β-Si3N4(0001) with 6.0 OH and 6.0 NH per nm², bis(dimethylamino)dimethylsilane adsorbed, 1.50 nm² cell, gas at 10 Pa by transition-state theory on HSE06-D3(BJ)//r2SCAN+rVV10 (remark: not checked against measurements; the slab has a lower form) => log10(θ) at adsorption-desorption equilibrium for the intact molecule, 250 °C, reactions ignored -5.0
a-SiO2 (4.1 OH/nm²), HfCl4 adsorbed on a full inhibitor layer of (dimethylamino)trimethylsilane (bound by SiMe3(NMe2) + H* → SiC3H9* + C2H7N; 2.8 per nm²), 1.45 nm² periodic slab, gas held at 10 Pa by transition-state theory on optB88-vdW//r2SCAN+rVV10 (remark: not checked against measurements; one patch of a glass that a learned potential made; the slab has a lower form; with estimated vibrations) => log10(θ) at adsorption-desorption equilibrium for the intact molecule, 250 °C, reactions ignored -7.1
a-Al2O3 (7.2 OH/nm²), Mo(CO)6 adsorbed on a full inhibitor layer of (dimethylamino)dimethyl(octyl)silane (bound by SiMe2(nOct)(NMe2) + H* → SiC10H23* + C2H7N; 2.7 per nm²), 1.11 nm² periodic slab, gas held at 10 Pa by transition-state theory on optB88-vdW//r2SCAN+rVV10 (remark: not checked against measurements; one patch of a glass that a learned potential made; the slab has a lower form; with estimated vibrations) => log10(θ) at adsorption-desorption equilibrium for the intact molecule, 250 °C, reactions ignored -3.2
bare TiN(100), bis(ethylcyclopentadienyl)ruthenium adsorbed on a full inhibitor layer of HCOOH (bound by HCOOH → CHO2* + ½ H2; 5.6 per nm²), less one molecule per cell,, 1.78 nm² cell, gas at 10 Pa by transition-state theory on rev-vdW-DF2//r2SCAN+rVV10 (remark: not checked against measurements; with estimated vibrations) => log10(θ) at adsorption-desorption equilibrium for the intact molecule, 250 °C, reactions ignored -7.8
clean W(110), tetrakis(dimethylamido)hafnium adsorbed on a full inhibitor layer of hexanethiol (bound by HexSH → C6H13S* + ½ H2; 6.1 per nm²), less one molecule per cell,, 1.48 nm² periodic slab, gas held at 10 Pa by transition-state theory on rev-vdW-DF2//r2SCAN+rVV10 (remark: not checked against measurements; the reference layer relaxed to a lower form; with estimated vibrations) => log10(θ) at adsorption-desorption equilibrium for the intact molecule, 250 °C, reactions ignored -9.6
H-passivated Si(100)-2×1 with each dimer atom bonded to one H, (1-ethyl-1,4-cyclohexadiene)(ethylbenzene)ruthenium adsorbed, 1.18 nm² periodic slab, gas held at 10 Pa by transition-state theory on optB88-vdW//r2SCAN+rVV10 (remark: not checked against measurements) => log10(θ) at adsorption-desorption equilibrium for the intact molecule, 250 °C, reactions ignored -6.9
amorphous WO3 surface bearing 4.1 OH groups per square nanometer, a model of the native oxide on W metal, butanethiol adsorbed, 1.46 nm² periodic slab, gas held at 10 Pa by transition-state theory on ωB97M-V//r2SCAN+rVV10 (remark: not checked against measurements; one patch of a glass that a learned potential made) => log10(θ) at adsorption-desorption equilibrium for the intact molecule, 250 °C, reactions ignored -5.7
clean Co(0001), HfCl4 adsorbed on a full inhibitor layer of aniline (bound by aniline → C6H6N* + ½ H2; 2.0 per nm²), less one molecule per cell,, 1.47 nm² periodic slab, gas held at 10 Pa by transition-state theory on r2SCAN+rVV10 (remark: not checked against measurements; with estimated vibrations) => log10(θ) at adsorption-desorption equilibrium for the intact molecule, 250 °C, reactions ignored 0.0
a-Ta2O5 (4.7 OH/nm²), bis(ethylcyclopentadienyl)ruthenium adsorbed on a full inhibitor layer of acetylacetone (enol) (bound by Hacac + OH* → C5H7O2* + H2O; 3.1 per nm²), less one molecule per cell,, 1.27 nm² periodic slab, gas held at 10 Pa by transition-state theory on rev-vdW-DF2//r2SCAN+rVV10 (remark: not checked against measurements; one patch of a glass that a learned potential made; the slab has a lower form; with estimated vibrations) => log10(θ) at adsorption-desorption equilibrium for the intact molecule, 250 °C, reactions ignored -5.8
AlN(0001) surface terminated by NH2 on three quarters of the top Al and by NH3 on the remaining quarter, MoOCl4 adsorbed, 1.00 nm² periodic slab, gas held at 10 Pa by transition-state theory on r2SCAN+rVV10 (remark: not checked against measurements; an electron probably moves on adsorption; the adsorbed molecule is an ion; the polar slab has an unscreened field) => log10(θ) at adsorption-desorption equilibrium for the intact molecule, 250 °C, reactions ignored -5.2
wz-CoO(0001) with 5.7 bridging OH nm⁻², as a model of the native oxide on cobalt, MoCl5 adsorbed, 1.40 nm² periodic slab, gas held at 10 Pa by transition-state theory on optB88-vdW//r2SCAN+rVV10 (remark: not checked against measurements; includes a rearrangement of the surface; this method nearly closes the oxide's gap) => log10(θ) at adsorption-desorption equilibrium for the intact molecule, 250 °C, reactions ignored 0.0
a-HfO2 (6.7 OH/nm²), MoF6 adsorbed, 1.19 nm² periodic slab, gas held at 10 Pa by transition-state theory on optB88-vdW//r2SCAN+rVV10 (remark: not checked against measurements; includes a rearrangement of the surface; one patch of a glass that a learned potential made) => log10(θ) at adsorption-desorption equilibrium for the intact molecule, 250 °C, reactions ignored 0.0
bare Mo(110), butanethiol adsorbed, 1.12 nm² cell, gas at 10 Pa by transition-state theory on r2SCAN+rVV10 => log10(θ) at adsorption-desorption equilibrium for the intact molecule, 250 °C, reactions ignored 0.0
clean Ru(0001), HfCl4 adsorbed on a full inhibitor layer of (dimethylamino)trimethylsilane (bound by SiMe3(NMe2) → SiC5H14N* + ½ H2; 1.9 per nm²), 1.57 nm² periodic slab, gas held at 10 Pa by transition-state theory on r2SCAN+rVV10 (remark: not checked against measurements; it binds more strongly between the inhibitors; rates may be too high at low temperature; with estimated vibrations) => log10(θ) at adsorption-desorption equilibrium for the intact molecule, 250 °C, reactions ignored -9.2
hydroxylated monoclinic ZrO2(-111) with 4.5 bridging OH nm⁻², HfCl4 adsorbed on a full inhibitor layer of butylphosphonic acid (bound by BuPO3H2 + OH* → PC4H10O3* + H2O; 4.5 per nm²), 1.33 nm² periodic slab, gas held at 10 Pa by transition-state theory on rev-vdW-DF2//r2SCAN+rVV10 (remark: not checked against measurements; the reference layer relaxed to a lower form; with estimated vibrations) => log10(θ) at adsorption-desorption equilibrium for the intact molecule, 250 °C, reactions ignored -4.0
clean Cu(111), RuO4 adsorbed on a full inhibitor layer of pivalic acid (bound by tBuCOOH → C5H9O2* + ½ H2; 3.4 per nm²), 1.48 nm² periodic slab, gas held at 10 Pa by transition-state theory on rev-vdW-DF2//r2SCAN+rVV10 (remark: not checked against measurements; the inhibitors move aside, over an unknown barrier; with estimated vibrations) => log10(θ) at adsorption-desorption equilibrium for the intact molecule, 250 °C, reactions ignored 0.0
clean TiSi2(001) with the C54 structure, HfCl4 adsorbed on a full inhibitor layer of pyridine (bound by pyridine → C5H4N* + H*; 3.8 per nm²), 1.57 nm² periodic slab, gas held at 10 Pa by transition-state theory on rev-vdW-DF2//r2SCAN+rVV10 (remark: not checked against measurements; the slab has a lower form; with estimated vibrations) => log10(θ) at adsorption-desorption equilibrium for the intact molecule, 250 °C, reactions ignored -9.5
a-InGaZnO4 (6.9 OH/nm²), tetrakis(dimethylamido)hafnium adsorbed on a full inhibitor layer of butanethiol (bound by BuSH + OH* → C4H9S* + H2O; 5.2 per nm²), 1.16 nm² periodic slab, gas held at 10 Pa by transition-state theory on rev-vdW-DF2//r2SCAN+rVV10 (remark: not checked against measurements; one patch of a glass that a learned potential made; the slab has a lower form; with estimated vibrations) => log10(θ) at adsorption-desorption equilibrium for the intact molecule, 250 °C, reactions ignored -9.7
a-TiO2 (4.1 OH/nm²), H2 adsorbed on a full inhibitor layer of butylphosphonic acid (bound by BuPO3H2 + OH* → PC4H10O3* + H2O; 3.4 per nm²), 1.46 nm² periodic slab, gas held at 10 Pa by transition-state theory on HSE06-D3(BJ)//r2SCAN+rVV10 (remark: r2SCAN+rVV10 missed its lab check on layers' densities and losses; one patch of a glass that a learned potential made) => log10(θ) at adsorption-desorption equilibrium for the intact molecule, 250 °C, reactions ignored -6.8
bare Pt(111), trimethoxy(propyl)silane adsorbed, 1.07 nm² cell, gas at 10 Pa by transition-state theory on r2SCAN+rVV10 (remark: its electronic state is in doubt) => log10(θ) at adsorption-desorption equilibrium for the intact molecule, 250 °C, reactions ignored -1.7
Cu2O(100) with 5.6 bridging OH/nm² (model of native copper oxide), MoCl5 adsorbed on a full inhibitor layer of ethanol (bound by EtOH + OH* → C2H5O* + H2O; 5.6 per nm²), less one molecule per cell,, 1.43 nm² periodic slab, gas held at 10 Pa by transition-state theory on rev-vdW-DF2//r2SCAN+rVV10 (remark: not checked against measurements; with estimated vibrations) => log10(θ) at adsorption-desorption equilibrium for the intact molecule, 400 °C, reactions ignored -5.5